* tetragonal Bi2 Hf2 Ni1 Ru1 (I-42d): SevenNet-0 (machine-learned potential) shear modulus (Hill average) 23.33 GPa, Young's modulus (Hill average) 65.91 GPa, elastic constant C11 171.9 GPa, elastic constant C12 104.7 GPa, elastic constant C13 101.6 GPa, elastic constant C33 168.0 GPa
* hexagonal Ce1 Hg1 Ni1 (P-62m): SevenNet-l3i5 (machine-learned potential) shear modulus (Hill average) 20.58 GPa, Young's modulus (Hill average) 56.39 GPa, elastic constant C11 94.40 GPa, elastic constant C12 58.02 GPa, elastic constant C13 63.93 GPa, elastic constant C33 90.90 GPa
* orthorhombic Nb1 O7 Y3 (Cmcm): MACE-MPA-0 (machine-learned potential) shear modulus (Hill average) 71.37 GPa, Young's modulus (Hill average) 182.2 GPa, Poisson's ratio (Hill average) 0.276, longitudinal speed of sound in a polycrystal 6.623 km/s, transverse speed of sound in a polycrystal 3.682 km/s, elastic Debye temperature 512.4 K [experiment: Nb1 O7 Y3 (Fm-3m): Young's modulus = 236 GPa]
* trigonal Ba1 Pt1 S6 Te1 (P312): MACE-MPA-0 (machine-learned potential) shear modulus (Hill average) 8.69 GPa, Young's modulus (Hill average) 24.23 GPa, elastic constant C11 61.92 GPa, elastic constant C12 42.37 GPa, elastic constant C13 28.90 GPa, elastic constant C33 38.80 GPa